Calculated properties

We ran harmonic transition-state theory on optB88-vdW//rev-vdW-DF2 on the elementary step HCOOH(ads) → HCOO(ads) + H(ads) on Mo(110) at a toluene precoverage of 1.1 nm⁻² (slab cell with a surface area of 1.75 nm²) (remark: the same calculation in rev-vdW-DF2 missed its lab check on clean surfaces' barriers; any barrier to entering the layer is left out) and found that its log10 of the reactive sticking probability at 300 °C, assuming no blocking by the layer is 0.0.
When SiGe (F-43m) with Zn replacing 3.12% of the Si atoms (7.3×10²⁰ cm⁻³) (long-range-ordered alloy, regularly spaced neutral dopants, constrained to the pristine r2SCAN cell, no SO coupling) is calculated with HSE06 on r²SCAN geometries (remark: not checked against measurements; the band is ill-defined at some k-points), the spectral weight of the unfolded band at the Fermi surface is 64 %, the Zn contribution to the band at the Fermi level is 8.3 % and the percentage contribution of the replaced atom to the undoped band at the Fermi level is 1.3 %.
We ran HSE06 on Ag on Mg's site in MgO (space group Fm-3m) (charge +2, spin 1/2, about D4h symmetry, nucleus: Mg with 6 O at 2.05 to 2.17 Å, 3.03 Å from the atom with the most spin, mean of 8 alike) (remark: the isotropic part lacks core polarization) and found that its A_iso(²⁵Mg) is 0.74 MHz and its anisotropic ²⁵Mg hyperfine coupling constant b (A∥ = a + 2b) is -0.09 MHz.
When the C_{O}-Ge_{Zr} associate in monoclinic zirconium oxide (charge +4, at a 3-fold site of O, C1 symmetry, local vibrational mode: the highest of 3, mainly a stretch of O-C) is calculated with RPBE at r²SCAN's lattice (remark: its lab check passed, but had no case like this), the mode frequency (harmonic) is 1496 cm-1.
We ran HSE06 on the Sc_{Al}-v_{Al} associate in aluminium nitride (AlN) (lowest-energy configuration for each charge state) (remark: not checked against measurements) and found that its lowest eigenvalue of the elastic dipole tensor in charge state -2, with the Fermi level at the VBM (positive for lattice expansion) is -5.8 eV, its intermediate principal component of the defect elastic dipole in charge state -2, Fermi energy at the valence-band maximum, positive for a defect that expands the host is 26.7 eV and its highest principal component of the elastic dipole tensor, P_max (charge state -2, Fermi level at the valence band maximum, positive for expansion of the host) is 28.3 eV.
We ran DD-RSH-CAM on Er on Be's site in wurtzite BeO (space group P63mc) (remark: the host's gap may be too wide; this method missed its lab check; 4f levels left out) and found that its transition level ε(0/−) measured from the VBM is 9.63 eV and its transition level ε(0/−) measured down from the CBM is 2.04 eV.
We ran rev-vdW-DF2 on the reaction (EtCp)* + O* → cyclo[C(CH2CH2)CHCHCHCH]* + OH* on Ir(100) (remark: not checked against measurements) and found that its ΔrE for separately adsorbed species is -0.51 eV.
When a shorted capacitor of polar (Pca21) ZrO2 (001) between Ti-ended TiN(111) electrodes (8 cation planes thick, rock-salt TiN strained to fit the film, abrupt single-domain model, polarization counted from cubic fluorite, with 1/2 O removed for each outermost cation at its top interface, polarized toward the top interface, at the interface that the polarization points away from) is calculated with r²SCAN+rVV10 (remark: not checked against measurements), the interlayer spacing between the last cation layer of the film and the first electrode layer is 2.77 Å, the rumpling of the electrode's first atomic plane is 0.15 Å, the electrode Bader charge (half nearest the interface) is 5.93 e/nm², the mean QTAIM charge of the outermost O atoms in the film is -1.41 e and the furthest extent of the film's oxygen beyond its last cation layer towards the electrode is 1.63 Å.
When the P_{N}-P_{N} associate in gallium mononitride (GaN) (charge +1, spin 1/2, about Cs symmetry, nucleus: Ga with 4 N at 1.94 to 1.96 Å, 3.3 Å from the atom with the most spin, mean of 2 alike) is calculated with DD-PBE0 on HSE06 geometries (remark: this charge is never the stable one), the ⁶⁹Ga nuclear quadrupole coupling eQV_zz/h is 5.12 MHz and the ∫(ρ↑ − ρ↓) dV over the atom's Voronoi cell is 0.001 electrons.
We ran DD-RSH-CAM on the Ta_{Al} defect in luzonite Ga0.75Al0.25As (space group P-43m, No. 215) (chemically ordered alloy) and found that its shortest Ta–As separation, defect charge +2 is 2.49 Å and its distance of the Ta atom from the lattice site, charge +2 is 0.02 Å.
We ran LC-ωPBE-D3(BJ)/SMD//B3LYP-D4 on the aqueous cleavage of the Si-P bond of SiH2(OH)-PH2 (a cluster model of phosphorus-doped silicon) by acid hydrolysis with H3O⁺ (3 additional explicit water molecules, 1 M etchant, direct pathway without adduct formation) (remark: this method missed its lab check; probably too high, as the hydronium must stay beside the bond) and found that its free energy of the pre-reaction complex with respect to the isolated reactants at 25 °C is 36.5 kJ mol⁻¹, its Gibbs free energy of the first transition state (H transfer) relative to the separated reactants at 25 °C is 70.6 kJ mol⁻¹, its Gibbs free energy of the intermediate (bond intact) relative to the separated reactants at 25 °C is 52.0 kJ mol⁻¹ and its Gibbs energy ΔG of the post-reactive complex relative to the reactants at infinite separation (25 °C) is -30.1 kJ mol⁻¹.
When Fe_6 on F-terminated TiN(111), F filling every site of the next N layer (putative global minimum, unreacted with the surface) is calculated with r²SCAN+rVV10 (remark: this method missed its lab check; a larger cell may hold a lower, longer shape; rests on an intact structure that is metastable against reacting with the surface; an idealized termination), the energy gain per atom on clustering of isolated adatoms (positive if clustering is favorable) is 1.99 eV, the binding energy of one atom to the rest of the adsorbed cluster, relative to an isolated adatom (positive if bound) is 3.22 eV, the energy per metal atom referenced to the bulk phase of the metal is 2.31 eV, the Eb = (E_slab + n E_atom − E_cluster/slab)/n is 2.57 eV, the E_frag (4 + 2 atoms, fragments adsorbed) is 4.83 eV and the E_frag (3 + 3 atoms, fragments adsorbed) is 5.25 eV.